Simulation summary

PrRhI in P4/nmm, no. 129 / r2SCAN+D4 / crystal density 7.02 g/cm³ / energy relative to competing phases 171 meV per atom / electronic DOS g(E_F) 0.24 per eV per atom
Hf2Ti3N4 in P-3m1 / r2SCAN meta-GGA / crystal density 8.96 g/cm³ / energy relative to competing phases 64 meV per atom / E_coh per atom 6.86 eV/atom / electronic DOS g(E_F) 0.38 per eV per atom
ZrPdSn in F-43m, no. 216 / vdW-DF3-opt2 / crystal density 8.24 g/cm³ / energy relative to competing phases -106 meV per atom [observed: density = 8.32 g/cm³ (AgAsMg type, powder, X-ray density)]
HfRhBi in F-43m / r2SCAN meta-GGA / crystal density 12.59 g/cm³ / energy relative to competing phases -98 meV per atom / E_coh per atom 5.45 eV/atom
CaLaCo4Ge4 in P4/mmm, no. 123 / r2SCAN meta-GGA / crystal density 6.96 g/cm³ / energy relative to competing phases 8 meV per atom / E_coh per atom 4.50 eV/atom / electronic DOS g(E_F) 0.51 per eV per atom
GdFeO3-type YTiO3 / r2SCAN+U / crystal density 5.28 g/cm³ / energy relative to competing phases -42 meV per atom
In36TcTe18Se17 in P3m1, no. 156 / r2SCAN+rVV10 / crystal density 5.70 g/cm³ / energy relative to competing phases 62 meV per atom / E_coh per atom 3.15 eV/atom
Cs2HgGeTe4 in I-42m, no. 121 / r2SCAN+rVV10 / crystal density 5.76 g/cm³ / energy relative to competing phases 1 meV per atom / E_coh per atom 2.71 eV/atom
Cs8K8Pb15TcCl48 in P1, no. 1 / r2SCAN+rVV10 / crystal density 3.99 g/cm³ / energy relative to competing phases 51 meV per atom / E_coh per atom 3.38 eV/atom
Na3InS3 in C2/c, no. 15 / r2SCAN+rVV10 / crystal density 2.70 g/cm³ / energy relative to competing phases 17 meV per atom / E_coh per atom 3.36 eV/atom
VNiGa in P4mm, no. 99 / r2SCAN meta-GGA / crystal density 7.84 g/cm³ / energy relative to competing phases 95 meV per atom / E_coh per atom 4.31 eV/atom / electronic DOS g(E_F) 0.54 per eV per atom
Sr2NiWO6 in I4/m / r2SCAN+U / crystal density 6.94 g/cm³ / energy relative to competing phases -33 meV per atom [observed: Sr2NiWO6 (tetragonal double perovskite, I4/m): density = 6.97 g/cm³ (powder, nanostructure, 292 K, X-ray density, nanocrystalline, 49 nm crystallites, XRD Rietveld refinement)]
LaPt2Si2 in I4/mmm, no. 139 / r2SCAN meta-GGA / crystal density 10.59 g/cm³ / E_coh per atom 6.01 eV/atom / electronic DOS g(E_F) 0.547 per eV per atom
LiNiPt2O6 in C2/m, no. 12 / r2SCAN meta-GGA / crystal density 7.97 g/cm³ / energy relative to competing phases 70 meV per atom / E_coh per atom 4.43 eV/atom
Sm2ErGa2 in P4/mbm, no. 127 / r2SCAN meta-GGA / crystal density 7.76 g/cm³ / energy relative to competing phases -1 meV per atom / electronic DOS g(E_F) 0.74 per eV per atom
SrNb15C8 in Cm, no. 8 / r2SCAN meta-GGA / crystal density 7.50 g/cm³ / energy relative to competing phases 191 meV per atom / E_coh per atom 7.02 eV/atom / electronic DOS g(E_F) 0.49 per eV per atom